## wurtzite cadmium sulphide(11-20) slab, 10.5 Å film
LDA results
surface energy γ: 0.53 J m-2

## ullmannite-type PdSbSe(001) slab, 9.5 Å film
PBEsol results
surface energy γ: 0.57 J m-2

## akimotoite (magnesium metasilicate) (R-3), (0001) face, 18.3 Å film
PBEsol results
remark: doubtful: it includes the strain energy of another functional's geometry
surface energy γ: 1.08 J m-2

## InAl2Sb3(11-20) slab (P3m1), 8.8 Å film
PET-OMAD-S+D3(BJ) (machine-learned potential) results
surface energy γ: 0.76 J m-2

## Mn3Ge(111) slab (Pm-3m), 8.3 Å film
PBE results
remark: doubtful: it includes the strain energy of another functional's geometry
surface energy γ: 1.75 J m-2

## alpha-cristobalite SiO2 (P41212), (001) surface, 5.3 Å film
rigid-ion Morse (force field) results
surface energy γ: 2.30 J m-2
measured: SiO2 (phase not stated): mean surface energy = 0.307 J/m² (silica)

## SnS (tin monosulfide) (Pnma), (010) face, 8.0 Å film
LDA results
surface energy γ: 0.60 J m-2

## AlAs (aluminum arsenide), (110) face, 16.1 Å film
PBEsol results
surface energy γ: 0.81 J m-2

## CoNi2Si6 (I4/mmm), (100) surface, 3.8 Å film
r²SCAN results
remark: doubtful: it includes the strain energy of another functional's geometry
surface energy γ: 1.64 J m-2

## CdZn4S5(11-20) slab (R3m), 3.8 Å film
PBEsol results
surface energy γ: 0.37 J m-2

## W3Re(010) slab (Immm), 8.9 Å film
MACE-MPA-0 (machine-learned potential) results
surface energy γ: 2.99 J m-2

## NaLaO2 (R-3m), (11-20) surface, 7.3 Å film
PBEsol results
surface energy γ: 1.01 J m-2

## MnP-type chromium arsenide(100) slab, 8.4 Å film
PBEsol results
remark: doubtful: the cells may differ in a second way, such as a distortion that only some of them made, so their differences needn't come from the stated change
surface energy γ: 1.87 J m-2

## GaAl3N4 (P3m1), (11-20) surface, 7.8 Å film
revPBE results
remark: doubtful: it includes the strain energy of another functional's geometry
surface energy γ: 2.15 J m-2

## TiPtSi2(100) slab (Pmn21), 8.0 Å film
RPBE results
remark: doubtful: it includes the strain energy of another functional's geometry
surface energy γ: 0.93 J m-2

## CoCuAl2(110) slab (P4/mmm), 8.0 Å film
PW91 results
remark: doubtful: it includes the strain energy of another functional's geometry
surface energy γ: 1.52 J m-2